rock-salt niobium carbide (#225), -4.5% biaxial strain parallel to (111), zero out-of-plane strain; MACE-MPA-0 (machine-learned potential); E_strained − E_unstrained: 123.4 meV/atom; avg. in-plane stress (+ = tension): -41.90 GPa